DFT results

| crystal | symmetry | system | functional | remark | result |
|---|---|---|---|---|---|
| monoclinic GeIBr2 | C2/m | at 3 GPa | HSE06+D3 | - | effective mass of electrons 0.65 m0 |
| BaCo2Ge | P63/mmc | - | DFT-LDA | - | net magnetization 0.51 μB/atom |
| Ta2Sn | I4/mmm | - | AM05 | - | calculated E_gap 0.00 eV |
| hexagonal Cu2GaFeO4 | P-6m2 | shear strain of +2.25% between the [1-100] and [0001] directions | r2SCAN+rVV10 | - | net magnetization 0.62 μB/atom |
| monoclinic HfVO4 | C2/m | - | r2SCAN meta-GGA | - | max. atomic spin moment ms 1.008 Bohr magnetons |
| ZrGeO4 | I41/a | -0.5% biaxial strain in the (001) plane | GLLB-SC | doubtful | directional harmonic mean hole mass ⟨1/mh*⟩⁻¹ 1.740 m0 |
| Pb5CdS3Te3 | P3m1 | - | WC | doubtful: the gap is so narrow that the bands may be inverted | effective mass of electrons 0.18 m0 |
| monoclinic C24F16N2 | P21/c | - | SevenNet-l3i5+D3(BJ) (machine-learned potential) | without LO-TO splitting | highest Γ-point phonon frequency 1603 cm-1 |